Calculated properties

r²SCAN molecular dynamics predicts that one impact of a neutral 25 eV Ar atom on β-Si$_3$N$_4$(0001) with 6.0 NH$_2$/nm² and 6.0 NH/nm², then 2.7 HCl/nm² added (incident along the normal, on a line that passes 1.67 Å from Cl 1.9 Å above the top and 1.51 Å from H 0.5 Å above the top, slab at 0 K) (remark: not checked against measurements; one trajectory, not a mean) has a KE of reflected Ar of 5.70 eV, an E$_f$/E$_i$ of the scattered Ar of 22.8 %, an angle of emergence of the backscattered Ar from the normal of 25 degrees and a scattering angle of reflected Ar relative to the incident direction of 155 degrees. r²SCAN molecular dynamics predicts that one impact of a neutral 25 eV Ar atom on Si(111), with one Cl on each top Si atom (incident along the normal, aimed at a point 0.1 Å from the highest Si atom, on a line that passes 0.10 Å from Cl 2.1 Å above the top and 0.10 Å from Si at the top, slab at 0 K) (remark: not checked against measurements; one trajectory, not a mean) has a KE of reflected Ar of 0.95 eV, an E$_f$/E$_i$ of the scattered Ar of 3.8 %, an angle of emergence of the backscattered Ar from the normal of 28 degrees and a scattering angle of reflected Ar relative to the incident direction of 152 degrees.